Computed values

With r2SCAN, we obtain for a-HfSiO₄ with a largely disordered CdTc overlayer, with 2 interfacial O atoms per nm² (remark: a learned potential made the glass; this method failed its lab check) an effective work function (EWF) of 4.759 eV.

With r²SCAN+rVV10, we obtain for Rh₂P(100) grown on TiSi₂(111) (Fddd) a work of separation of 4.89 J m-2, a shortest nearest-neighbour distance across the interface of 2.19 Å and a work function of the film minus that of the substrate of 0.27 eV.